| formula | space group | case | theory | remark | highest-frequency Γ mode without LO–TO splitting [cm⁻¹] |
|---|---|---|---|---|---|
| BaSrZr2O6 | R3m | - | GGA-PBEsol | without LO-TO splitting | 821 |
| TiSi | No. 65 | uniaxial strain ∥ [010]: +1% | GGA-PBEsol | without LO-TO splitting | 367 |
| SnCd2ZnO4 | P3m1 | - | PET-OMat-S (machine-learned potential) | without LO-TO splitting | 489 |
| Ti₂N₂O | No. 36 | - | GGA-PBE | without LO-TO splitting | 847 |
| ordered Sn₀.₅Ge₀.₅O₂ | No. 65 | - | PET-MAD-S 1.6+D3(BJ) (machine-learned potential) | without LO-TO splitting | 811 |
| 1T-HfSe2 | P-3m1 | - | r2SCAN+rVV10 | without LO-TO splitting | 222 |
| Ga₂InN₃ | No. 119 | uniaxial strain ∥ [001]: +1% | GGA-PBEsol | without LO-TO splitting | 644 |
| ordered Ga₀.₅Al₀.₅Bi | No. 156 | uniaxial strain ∥ [0001]: -0.8% | GGA-PBEsol | without LO-TO splitting | 285 |
| Al₂CoIr | No. 123 | - | SevenNet-0 (machine-learned potential) | without LO-TO splitting | 382 |
| Re₃LaSi₂ | No. 191 | - | SevenNet-l3i5 (machine-learned potential) | doubtful: it relaxed to a cell whose proportions differ from the given one's by over 8%; without LO-TO splitting | 383 |
| fluorite-type CuAl₂ | No. 225 | - | PBE+D3 | without LO-TO splitting | 290 |
| In₆N₅P | No. 156 | - | PET-OMAD-S (machine-learned potential) | without LO-TO splitting | 557 |